HSE06 predicts that the MgCd2HgTe4 (11-20) surface (R3m) (d_slab = 6.9 Å) has an IP of 5.70 eV.
PET-MAD-S 1.6 (machine-learned potential) gives a neutral vacant arsenic site (VAs) (site 2 of 7) in In3GaAl3As7 (Imm2) (28-atom host supercell, chemical potentials taken from the elemental phases) a ΔEf of 3.98 eV.
HSE06 predicts that the (100) surface of Hf2WIrO8 (Cmm2) (10.2 Å film) (remark: doubtful: the run may have ended in a false, metastable or unconverged electronic or spin state) has an electronic DOS in a window of about ±0.2 eV centered on the Fermi energy of 0.298 states/eV per atom.
r2SCAN gives WO3 (Pm-3m) a Voigt–Reuss–Hill shear modulus of 135.0 GPa, a Hill-averaged Young's modulus of 344.2 GPa, a C11 of 662.8 GPa, a C12 of 51.69 GPa, a C44 of 72.43 GPa and an isotropic Poisson ratio (VRH) of 0.275.
N12 predicts that a (101)-oriented film of NbRh (thickness ≈ 11 Å, Zr substituted for the outermost Nb) has a work function of 3.71 eV.
r2SCAN gives a neutral vacant iodine site (VI) in Cs2TeI4 (I4/mmm) (calculated in a cell of 28 atoms) a computed widest gap in the density of states around EF of 1.006 eV and a computed electronic gap between occupied and empty levels of 1.006 eV.
MACE-MPA-0 (machine-learned potential) gives Nb2VCr (Cmmm) a K0 of 195 GPa.
HSE06 gives a neutral platinum-on-copper antisite defect (PtCu) (site 4 of 4) in Pt2AuCu9 (P4/mmm) (calculated in a cell of 48 atoms) an electronic DOS in a window of about ±0.4 eV centered on the Fermi energy of 0.221 states/eV per atom.
r2SCAN gives the (101) surface of Tl2MnCl2Br4 (I4/mmm) (11.4 Å film) a largest local spin magnetic moment μ_spin of 3.091 μB.
LDA (VWN) gives the Pt7Ga2Sn (100) surface (I4/mmm) (d_slab = 4.0 Å) (remark: doubtful: it includes the strain energy of another functional's geometry) a surface energy γ of 1.92 J/m2.
PBEsol predicts that a (10-10)-oriented film of Y3PdAl3Si2 (thickness: approx. 12 Å, indexing: ordered cell, substitution: La for outermost Y) has a mean nearest-neighbour distance of 2.720 angstrom, a height difference Δz between the highest and lowest atoms of 11.18 angstrom and a distance from a substituted site to the nearest host atom in the film of 2.977 angstrom.
optB88-vdW gives the Sr2P (001) surface (Fd-3m) (d_slab = 12.5 Å) an electronic DOS in a window of about ±0.2 eV centered on the Fermi energy of 0.450 states/eV per atom.
r2SCAN gives a neutral native tellurium interstitial (Te_i) in La2PTe (R3m) (28-atom host supercell, chemical potentials taken from the elemental phases) a ΔEf of 1.07 eV.
r2SCAN gives a neutral lithium-on-silver antisite defect (LiAg) (site 1 of 2) in LiAg3I4 (I-42m) (32-atom host supercell, chemical potentials taken from the elemental phases) a ΔEf of -2.16 eV.
r2SCAN predicts that Ti3NiAg2Al15 (Cm) has a ΔHf of -0.12 eV atom⁻¹.
LDA gives Cs2Ca2PAs (P4mm) (remark: doubtful: it includes the strain energy of another functional's geometry) a ΔHf of -0.89 eV atom⁻¹.
r2SCAN gives Au substituting for Pt in PtCoO2 (R-3m) (1 in 7) a substitutional energy of 1.02 eV.
PBEsol gives the SrLaIr2Ge4 (010) surface (Amm2) (d_slab = 11.0 Å) a work function of 3.78 eV.
PBEsol predicts that the (010) surface of Sc2CuGa2 (C2/m) (4.1 Å film) has a surface energy γ of 1.65 J/m2.
r2SCAN+rVV10 gives the Ag2PdO2 (110) surface (C2/m) (d_slab = 5.6 Å) a computed bandgap of 0.34 eV.
r2SCAN gives the K2MgGeS4 (100) surface (I-42m) (d_slab = 3.8 Å) an electron affinity (EA) of 2.86 eV.
PBEsol gives the MgFeF4 (001) surface (C2/c) (d_slab = 5.3 Å) a surface energy γ of 0.61 J/m2.
r2SCAN predicts that a sulfur-on-carbon substitution (SC) in Ti3AlC (R-3m) (substituted fraction x = 1/7) has a lattice parameter along the a axis of 5.950 angstrom, a unit-cell parameter c of 7.290 angstrom, an average nearest-neighbor distance at the 6-coordinate dopant site of 2.247 angstrom and a relative change in volume per atom of 2.951 %.
mBEEF predicts that a neutral vacant strontium site (VSr) in Sr3LaFe4O12 (Im-3m) (calculated in a cell of 40 atoms) (remark: doubtful) has a spin polarization around the Fermi energy of -1.88 % and a net μ_spin per cell of 31.11 μB.
PBEsol gives the (11-20) surface of Co2NiAl4 (R3m) (6.8 Å film) an electronic DOS in a window of about ±0.2 eV centered on the Fermi energy of 0.811 states/eV per atom, a spin polarization around the Fermi energy of -24.09 % and a largest local spin magnetic moment μ_spin of 1.126 μB.
r2SCAN predicts that a bismuth-on-silicon substitution (BiSi) in MgCu2SiSe4 (Pmn2_1) (substituted fraction x = 1/4) has a net μ_spin per cell of 1 μB and a largest local spin magnetic moment μ_spin of 0.112 μB.
BEEF-vdW gives the TaMoN (11-20) surface (R3m) (d_slab = 4.4 Å) (remark: doubtful: it includes the strain energy of another functional's geometry) a surface energy γ of 2.60 J/m2.
LDA gives LiCN (Pnma) an electron effective mass m* of 1.28 m_0.
optB88-vdW gives Cd substituting for Cu in CoAu2CuSn4 (P2/m) (1 in 4) (remark: doubtful: it includes the strain energy of another functional's geometry) a substitutional energy of 0.76 eV.
HSE06 predicts that a neutral vacant titanium site (VTi) (next to 4 Cu and 4 Ru) in Ti3RuCu2 (P4/mmm) (24-atom host supercell, chemical potentials taken from the elemental phases) (remark: doubtful: it includes the strain energy of another functional's geometry) has a ΔEf of 2.49 eV.
HSE12+SOC predicts that a (100) slab of baryte (BaSO4) (d_slab = 13.3 Å) has a computed minimum direct band gap of 6.184 eV.
r2SCAN predicts that an iron-on-cobalt substitution (FeCo) (next to 6 Co, 3 Cu and 5 Ti) in Ti3Co4Cu (R-3m) (substituted fraction x = 1/16) (remark: doubtful: the cells may be in different spin or electronic states, so their differences needn't come from the stated change) has a substitutional energy of 0.41 eV.